Simulation summary

crystal & symmetry & system & theory & remark & result \\
\hline
PdIn & Pm-3m & - & DFT (PBE) & - & average DOS within approximately ±0.2 eV of the Fermi level 0.382 states/eV per atom; Fermi-surface average of vF 9.308 10⁵ m/s; arithmetic mean of the Voigt and Reuss shear moduli 27.92 GPa; VRH Young's modulus 77.42 GPa; C11 132.1 GPa; C12 104.4 GPa \\
Cr3Fe3Ni2C2 & P-4m2 & +1.6% uniaxial strain along [110], other dimensions held & DFT (PBEsol) & doubtful & average DOS within approximately ±0.2 eV of the Fermi level 1.074 states/eV per atom; spin polarization P close to the Fermi level -21.66 %; maximum spin magnetic moment on a single atom 1.722 μ_B; strain energy 2.625 meV atom⁻¹; uniaxial normal stress (compression negative) 5.470 GPa \\
PdNi2 & P-3m1 & - & DFT-LDA & - & average DOS within approximately ±0.2 eV of the Fermi level 1.733 states/eV per atom; Fermi-surface average of vF 2.521 10⁵ m/s; spin polarization P close to the Fermi level -75.02 %; maximum spin magnetic moment on a single atom 0.732 μ_B \\
rhombohedral CoO₂Pt & R3̄m, no. 166 & - & SCAN & doubtful & average DOS within approximately ±0.2 eV of the Fermi level 0.135 states/eV per atom \\